DFT results

| Formula | Space group | Functional | Remark | Result |
|---|---|---|---|---|
| strontium(10-11) (P6_3/mmc) on top of dimolybdenum nitride (100) (I4_1/amd) | - | r2SCAN+rVV10 | - | work of interfacial separation 1.75 J/m^2; shortest interatomic distance across the interface 2.63 Å; junction contact potential -1.43 eV |
| lanthanum monotelluride (100) (Fm-3m) on top of InGaAs2(100) (P-4m2) [zincblende (110)] | - | r2SCAN+rVV10 | - | shortest interatomic distance across the interface 2.85 Å; interfacial dipole shift -1.87 eV |
| cobalt monogermanide (100) (C2/m) on top of gold(110) (Fm-3m) | - | r2SCAN+rVV10 | - | work of interfacial separation 2.51 J/m^2; shortest interatomic distance across the interface 2.49 Å; junction contact potential -0.393 eV |
| indium(101) in contact with hafnium oxide (110) (polar orthorhombic hafnia type) | - | r2SCAN+rVV10 | this method failed a lab check: a work of adhesion's change between two substrates | work of separation (WoS) 0.940 J/m^2; Wad (capped at 2γ_metal) 0.936 J/m^2; angle of contact 35.7 ° |
| zinc aluminate (110) (Fd-3m) with an YPd3(110) (Pm-3m) overlayer | - | r2SCAN+rVV10 with HSE06 band edges | this method failed a lab check: a barrier's change between two metals on one substrate | Schottky barrier Φn 2.22 eV; Schottky barrier Φp 3.82 eV |
| Fm-3m LaP(100) on Pm-3m SrTiO3(100) | - | r2SCAN+rVV10 with HSE06 band edges | - | ΔEv (LaP relative to SrTiO3) 2.96 eV; ΔEc (LaP relative to SrTiO3) -0.297 eV |
| sodium chloride (100) (Fm-3m) on top of thulium oxyiodide (001) (P4/nmm) | - | r2SCAN+rVV10 | - | work of interfacial separation 0.251 J/m^2; shortest interatomic distance across the interface 3.40 Å; interfacial dipole shift 0.153 eV |
| YIr2(111) (Fd-3m) on top of magnesium(0001) (P6_3/mmc) | - | r2SCAN+rVV10 | - | work of interfacial separation 2.87 J/m^2; shortest interatomic distance across the interface 2.63 Å; junction contact potential -0.358 eV |
| Ta2Se3(10-1) (P2_1/m) on top of InGaP2(100) (P-4m2) [zincblende (110)] | - | r2SCAN+rVV10 | this method failed a lab check: work of separation | work of interfacial separation 0.383 J/m^2 |
| aluminum(100) (Fm-3m) on top of Te2SO7(010) (Pmn2_1) | - | r2SCAN+rVV10 | - | shortest interatomic distance across the interface 1.80 Å; interfacial dipole shift -2.25 eV |
| film of gadolinium on zinc telluride (110) | - | r2SCAN with HSE06 band edges | this method failed a lab check: a barrier's change between two contacts on one III–V crystal; this method failed a lab check: a barrier's change between two nitrides or other such compounds on Si or Ge; 4f levels left out | Schottky barrier Φn 0.697 eV; Schottky barrier Φp 1.26 eV |
| copper tantalum selenide (110) (P-43m)/AlGaAs2(112) (P-4m2) [zincblende (110)] stack | - | r2SCAN+rVV10 with HSE06 band edges | - | ΔEv (Cu3TaSe4 relative to AlGaAs2) -0.321 eV; ΔEc (Cu3TaSe4 relative to AlGaAs2) 0.323 eV |
| thorium monotelluride (100) (Pm-3m) on top of dititanium carbide (100) (Fd-3m) | - | r2SCAN+rVV10 | - | work of interfacial separation 2.61 J/m^2; shortest interatomic distance across the interface 2.64 Å; junction contact potential 0.112 eV |
| hexagonal InScEr | P6_3/mmc | r²SCAN | - | energy liberated by reaction with solid Al 0.96 eV per Al atom; weight gain in the first step of aluminum uptake 1.4 % |
| RbDyS2(10-11) (R-3m) on top of tin dioxide (100) (P4_2/mnm) | - | r2SCAN+rVV10 | - | work of interfacial separation 0.658 J/m^2; shortest interatomic distance across the interface 2.32 Å; interfacial dipole shift -2.16 eV |
| boron nitride (110) (F-43m) on top of MgPdF6(01-12) (R-3) | - | r2SCAN+rVV10 | - | work of interfacial separation 0.841 J/m^2; shortest interatomic distance across the interface 1.43 Å; interfacial dipole shift -0.464 eV |